Simulation summary

DFT-PBEsol run on orthorhombic Ca2Si, -2% uniaxial strain parallel to [010] finished: longest Ca bond length in the first coordination shell = 3.185 angstrom, average Poisson strain = 0.743 %